Calculated properties

Task: estimate the r2SCAN+U result for Mg₃Co₂O₇ (space group Cmc2₁).
Answer: magnetic moment at the Co site 1.01 Bohr magnetons

Q: What does r²SCAN give for Sc₄TiCo₅ (space group P4/mmm)?
A: The magnetic moment at the Ti site is -0.54 Bohr magnetons.

Q: What does r²SCAN give for Y₂FeAl₃ (space group R3̄m)?
A: The magnetic moment at the Fe site is 2.86 Bohr magnetons.

Q: What does r2SCAN+U give for BaMn(SO₄)₂ (space group P321)?
A: The magnetic moment at the Mn site is 4.30 Bohr magnetons.